Simulation summary

reaction SiH3N(CH3)2* → N(CH3)2* + SiH3* on Si-terminated NbSi2(10-12) precovered with 3.9 N(CH3)2 per nm², simulation cell of 1.53 nm² in the surface plane
functional: harmonic transition-state theory on RPBE//rev-vdW-DF2
remark: an adsorbed state may be short-lived; the layer rearranges into a higher form than its reference, and a lower one may exist; the barrier may be far too high, as the top wasn't joined to the reactant; a lower path, on which other bonds change too, may exist; no saddle, as the path falls straight to the products; may be too fast, as any rise to the separated fragments isn't counted; the reactant is unbound in this method, so this means little
log10 of the forward rate constant in s⁻¹ (200 °C): -14.7
log10 of the forward rate constant in s⁻¹ (300 °C): -10.6
log10 of the forward rate constant in s⁻¹ (400 °C): -7.6

La solute atom at the [001] symmetric tilt Σ5 (310) grain boundary in face-centred cubic Cu, one impurity atom per 0.81 nm²
functional: r²SCAN
remark: not checked against measurements
free-surface segregation energy from a substitutional site in bulk Cu (negative if bound) (solute left where the cleavage finds it): -3.54 eV

BF3 adsorbed on a bare InP(110) slab, molecular adsorption, coverage 0.68 nm⁻²
functional: RPBE-D3//r2SCAN+rVV10
remark: the same calculation in r2SCAN+rVV10 missed its lab check
adsorption energy (negative if bound): -0.58 eV

AlAs (F-43m) with Mg on 6.25% of the Al sites (1.4×10²¹ cm⁻³), periodic array of neutral dopants, at the undoped r2SCAN lattice, no spin-orbit coupling
functional: HSE06 on r2SCAN geometries
remark: this method missed its lab check
calculated change in the band gap (undoped host with as many holes in jellium): 0.020 eV
optical effective mass (undoped host with as many holes in jellium): 0.554 m_e
unscreened plasma energy (undoped host with as many holes in jellium): 1.84 eV